Calculated properties

MACE-MPA-0 (machine-learned potential) predicts that C3Si2Sn (P3m1) has an elastic constant C44 of 93.48 GPa.
SevenNet-0 (machine-learned potential) predicts that F2LuO2Y (R3m) has an elastic constant C44 of 75.56 GPa, a Hill-averaged Poisson ratio of 0.299, an isotropic aggregate VP of 5.549 km/s, a transverse elastic wave velocity in the polycrystal of 2.970 km/s and a Debye temperature (elastic) of 420.5 K.
DFT-PBE gives fcc copper an elastic constant C44 of 78.13 GPa, a Hill-averaged Poisson ratio of 0.340, an isotropic aggregate VP of 4.862 km/s, a transverse elastic wave velocity in the polycrystal of 2.394 km/s and a Debye temperature (elastic) of 349.2 K. As measured, it has a C44 of 75.4 GPa (single crystal, 298 K, adiabatic), a Poisson's ratio of 0.343 (rolled), a longitudinal speed of sound of 4.66 km/s (ultrasonic), a transverse speed of sound of 2260 m/s (mean value) and a Debye temperature of 344 K (fcc).
DFT-r2SCAN gives ordered SnTe0.5S0.5 (P4/mmm) an elastic constant C44 of 15.98 GPa, a Hill-averaged Poisson ratio of 0.252, an isotropic aggregate VP of 3.907 km/s, a transverse elastic wave velocity in the polycrystal of 2.251 km/s and a Debye temperature (elastic) of 242.9 K.
PET-OMat-S (machine-learned potential) gives ordered Ta0.5Nb0.5C (P-6m2) an elastic constant C44 of 55.95 GPa.
PET-OMat-S (machine-learned potential) predicts that CrSe2Ti (P-3m1) has an elastic constant C44 of 69.15 GPa, a Hill-averaged Poisson ratio of 0.235, an isotropic aggregate VP of 4.725 km/s, a transverse elastic wave velocity in the polycrystal of 2.782 km/s and a Debye temperature (elastic) of 350.6 K.
SevenNet-0 (machine-learned potential) predicts that Cu4Ga2Zr3 (P-62m) has an elastic constant C44 of 56.84 GPa, a Hill-averaged Poisson ratio of 0.377, an isotropic aggregate VP of 4.813 km/s, a transverse elastic wave velocity in the polycrystal of 2.138 km/s and a Debye temperature (elastic) of 283.9 K.
MACE-MPA-0 (machine-learned potential) predicts that PdCo3Si4 (R3) has an elastic constant C44 of 84.62 GPa, a Hill-averaged Poisson ratio of 0.322, an isotropic aggregate VP of 6.947 km/s, a transverse elastic wave velocity in the polycrystal of 3.558 km/s and a Debye temperature (elastic) of 525.2 K.
PET-OMat-S+D3(BJ) (machine-learned potential) predicts that Al4SSeTe2 (P3m1) has an elastic constant C44 of 7.16 GPa and a Hill-averaged Poisson ratio of 0.258.
MACE-MPA-0 (machine-learned potential) gives NbS4Sc (I-4) an elastic constant C44 of 10.71 GPa, a Hill-averaged Poisson ratio of 0.219, an isotropic aggregate VP of 3.164 km/s, a transverse elastic wave velocity in the polycrystal of 1.898 km/s and a Debye temperature (elastic) of 202.3 K.
MACE-MPA-0 (machine-learned potential) predicts that Na4O4Pt (I4/m) has an elastic constant C44 of 13.95 GPa, a Hill-averaged Poisson ratio of 0.305, an isotropic aggregate VP of 3.617 km/s, a transverse elastic wave velocity in the polycrystal of 1.916 km/s and a Debye temperature (elastic) of 265.5 K.
PET-MAD-S 1.6 (machine-learned potential) predicts that Nb2Zr7 (P-6m2) has an elastic constant C44 of 24.78 GPa.
PET-OMat-S (machine-learned potential) predicts that C2TaV (I4_1/amd) has an elastic constant C44 of 155.1 GPa, a Hill-averaged Poisson ratio of 0.246, an isotropic aggregate VP of 7.189 km/s, a transverse elastic wave velocity in the polycrystal of 4.174 km/s and a Debye temperature (elastic) of 634.5 K.
PET-OMAD-S (machine-learned potential) predicts that AlNSn2 (P6_3/mmc) has an elastic constant C44 of 20.15 GPa, a Hill-averaged Poisson ratio of 0.339, an isotropic aggregate VP of 3.909 km/s, a transverse elastic wave velocity in the polycrystal of 1.928 km/s and a Debye temperature (elastic) of 245.2 K.
PET-OMat-S (machine-learned potential) predicts that GeAlAsSe (P4/mmm) has an elastic constant C44 of 32.52 GPa, a Hill-averaged Poisson ratio of 0.251, an isotropic aggregate VP of 4.969 km/s, a transverse elastic wave velocity in the polycrystal of 2.865 km/s and a Debye temperature (elastic) of 346.8 K.
PET-OMAD-S (machine-learned potential) gives HfZr2N3 (P-6m2) an elastic constant C44 of 139.3 GPa, a Hill-averaged Poisson ratio of 0.238, an isotropic aggregate VP of 6.678 km/s, a transverse elastic wave velocity in the polycrystal of 3.918 km/s and a Debye temperature (elastic) of 571.2 K.